DFT results

We ran r²SCAN on Ca on Ga's site next to S on N's site in wurtzite GaN (P63mc) (charge 0, atom: Ga with 3 N at 1.91 to 1.93 Å and 1 S at 2.23 Å, 2.2 Å from the defect) and found that its ground-state Bader charge of Ga is 1.55 e and its change in Ga Bader charge relative to the perfect crystal is -0.06 e.